DFT results

When a neutral Te antisite on the Se site in Nb4GaTe6Se2 (space group Imm2) (calculated in a cell of 26 atoms) is calculated with r2SCAN+SOC (remark: doubtful: the average over energy may be far from the value at the Fermi level itself, and can even change the other way), the electronic DOS in a window of about ±0.4 eV centered on the Fermi energy is 0.446 states/eV per atom.
We ran HISS on a neutral vacant Cu site (next to 6 Au, 4 Cu and 2 Pt) in PtAu5Cu6 (space group Immm) (calculated in a cell of 36 atoms) and found that its electronic DOS in a window of about ±0.4 eV centered on the Fermi energy is 0.183 states/eV per atom.